* bare TiN(100), reaction TiI4 → TiI3* + I* at a full inhibitor layer of aniline (bound by aniline → C6H6N* + ½ H2; 4.5 per nm²), 1.78 nm² cell: rev-vdW-DF2//r2SCAN+rVV10 (remark: not checked against measurements) energy of the adsorbed products relative to the separated reactants 0.85 eV